Computed values

* Zn2GeTe4 (space group I-42m): HSE06 + SOC undoped Seebeck coefficient at 600 K in the density-of-states scattering model -308 μV/K, undoped Seebeck coefficient at 900 K in the density-of-states scattering model -174 μV/K
* cubic perovskite KMgH$_3$, at 600 K: r2SCAN phonon frequency at 50% of cumulative κ$_{lat}$ (grain size 100 nm) 118 cm^-1, phonon frequency at 90% of cumulative κ$_{lat}$ (grain size 100 nm) 595 cm^-1
* Ba3ScTe5 (space group P63/mcm), electrons: HSE06 + SOC maximum power factor per unit relaxation time (PF/τ) at room temperature 0.026 ×10¹⁰ W/(m K² s)
* CaTeO4 (space group Pbcn), at 600 K: r2SCAN size of cubic forces relative to harmonic forces in per cent for classical thermal motion 19, percent of heat-carrying phonon scattering due to four-phonon processes 7, tunnelling contribution as a percentage of thermal conductivity 15
* Ag2CuTaTe4 (space group No. 111): r²SCAN+rVV10 and r²SCAN ⟨ħω_LO⟩ 14 meV
* RbVO$_2$(IO$_3$)$_2$ (space group P-1, No. 2), free holes: HSE06 + SOC (remark: The holes are so heavy that they may hop rather than move in bands, which the calculation assumes) maximum power factor per unit relaxation time (PF/τ) at room temperature 3.7 ×10¹⁰ W/(m K² s), maximum power factor per unit relaxation time (PF/τ) at 600 K 4.0 ×10¹⁰ W/(m K² s), maximum power factor per unit relaxation time (PF/τ) at 900 K 5.7 ×10¹⁰ W/(m K² s)
* Ba$_2$SrIn$_2$O$_6$ (space group I4/mmm, No. 139): r2SCAN highest lattice vibrational frequency 669 cm^-1, frequency of the uppermost LO branch as q → 0 635 cm^-1, average phonon frequency 244 cm^-1, Debye temp. (from avg. phonon frequency) 468 K, maximum phonon gap 0 cm^-1, zero-point energy (ZPE) 45.4 meV per atom
* FeGaF5 (space group No. 71): r²SCAN+U and HSE06 (remark: has imaginary modes) highest polar longitudinal optical phonon frequency 715 cm^-1
* NaLiS (space group P4/nmm, No. 129), at 600 K: r2SCAN size of cubic forces relative to harmonic forces in per cent for classical thermal motion 29, percent of heat-carrying phonon scattering due to four-phonon processes 28, tunnelling contribution as a percentage of thermal conductivity 15
* SrAl$_2$S$_4$ (space group Fddd, No. 70): r2SCAN cell volume per atom 24 Å³/atom
* Sr3LaTa3O12 (space group R3m), electrons: r²SCAN + SOC maximum power factor per unit relaxation time (PF/τ) at room temperature 10 ×10¹⁰ W/(m K² s), maximum power factor per unit relaxation time (PF/τ) at 600 K 27 ×10¹⁰ W/(m K² s), maximum power factor per unit relaxation time (PF/τ) at 900 K 39 ×10¹⁰ W/(m K² s)
* SmSI-type HfNCl: r²SCAN+rVV10 Hf RMS displacement per axis at 0 K 0.028 Å, N RMS displacement per axis at 0 K 0.049 Å, Cl RMS displacement per axis at 0 K 0.052 Å
* La$_2$MgZnSe$_5$ (space group Cmc2$_1$, No. 36): HSE06 ε$_∞$ 7.36, index of refraction 2.71, n$_{max}$ − n$_{min}$ 0.003, electronic zero-frequency reflectivity R(0) 0.213, electronic polarizability 35.7 Å³ per formula unit
* Zn2GaCr3Se8 (space group R-3m): r²SCAN and PBEsol+U ε$_∞$ 12.0, ε$_{ion}$ 3.75, index of refraction 3.47, n$_{max}$ − n$_{min}$ 0.088, electronic zero-frequency reflectivity R(0) 0.305, electronic polarizability 55.5 Å³ per formula unit
* CoCl2·2H2O (space group C2/m): HSE06 ε$_∞$ 2.84, index of refraction 1.68, n$_{max}$ − n$_{min}$ 0.094, electronic zero-frequency reflectivity R(0) 0.065, electronic polarizability 9.65 Å³ per formula unit; vs lab value: refractive index = 1.62
* W$_2$N (space group P6$_3$/mmc, No. 194): PBEsol + SOC T$_c$ (μ* = 0.10) 2.4 K, T$_c$ (μ* = 0.16) 0.67 K
* Hg$_4$BeSe$_5$ (space group I-4, No. 82): r²SCAN+rVV10 calculated bandgap energy 0.1 eV
* BaLaCrO$_4$ (space group I4mm, No. 107): r²SCAN+U and HSE06 second-order elastic constant C$_{11}$ 265 GPa, second-order elastic constant C$_{12}$ 76.9 GPa, second-order elastic constant C$_{13}$ 89.8 GPa, second-order elastic constant C$_{33}$ 252 GPa, second-order elastic constant C$_{44}$ 64.2 GPa, second-order elastic constant C$_{66}$ 78.9 GPa
* Nd$_2$HgO$_4$ (space group C2/m, No. 12): r2SCAN centre of the most intense infrared absorption band 269 cm^-1, IR intensity of the most intense mode 1107 km/mol, combined IR intensity of all vibrational modes 4947 km/mol, highest polar longitudinal optical phonon frequency 712 cm^-1
* YRhGe$_2$ (space group Immm, No. 71): r²SCAN + SOC (remark: The undoped crystal's own electrons and holes change the coefficient by 10 μV/K or more up to 10²¹ per cm³ at 300 K, up to 10²¹ at 600 K and up to 10²¹ at 900 K, and the second set's often at heavier doping and lower temperature too. Those values, of which some even have their sign reversed, hang on the overlap, and on giving electrons and holes the same relaxation time) undoped Seebeck coefficient at room temperature in the density-of-states scattering model 0 μV/K, undoped Seebeck coefficient at 600 K in the density-of-states scattering model -1 μV/K, undoped Seebeck coefficient at 900 K in the density-of-states scattering model -5 μV/K
* cubic perovskite SrSiO$_3$: r2SCAN highest polar longitudinal optical phonon frequency 783 cm^-1
* KCu$_2$H$_3$Se$_2$O$_{10}$ (space group C2/m, No. 12): r2SCAN magnetic moment 0.1 μB per atom
* Be$_2$Si$_2$As$_3$P (space group C2, No. 5): r2SCAN isochoric specific heat capacity (298 K) 0.483 J/g·K
* chalcopyrite CuAlSe2 (space group I-42d), electrons: r²SCAN + SOC maximum power factor per unit relaxation time (PF/τ) at room temperature 1.6 ×10¹⁰ W/(m K² s), maximum power factor per unit relaxation time (PF/τ) at 600 K 4.4 ×10¹⁰ W/(m K² s), maximum power factor per unit relaxation time (PF/τ) at 900 K 13 ×10¹⁰ W/(m K² s)